DFT results

RPBE//r2SCAN+rVV10 predicts that the reaction H2O(g) → O(surface) + H2(g) on Ge(100)-(2×1) + 1 Cl per dimer atom + 1.6 O/nm² (periodic surface cell, 1.28 nm² in area) (remark: r2SCAN+rVV10 missed its lab check on metals; a rebuilt layer, which a real surface needn't reach) has a coverage-averaged reaction energy, 0 → this coverage of 0.50 eV.